First-principles data

Crystal  Space group  Theory  p-type doping limit above the VBM [eV]  n-type doping limit below the conduction band minimum [eV]
rhombohedral Sr4Ga8Ge15  R3, No. 146  the study of doping limits (r2SCAN+rVV10, against HSE06's band edges)  0.32  -0.01